DFT results

MgSi2O5 (Ima2), (010) surface by r²SCAN => surface energy 1.50 J/m2
Sc2Pt (Pnma) by r²SCAN => formation energy -1.05 eV/atom